| Compound | Symmetry | Method | Calculated energy band gap [eV] |
|---|---|---|---|
| InSiS3 | P-31m | HSE06 | 2.11 |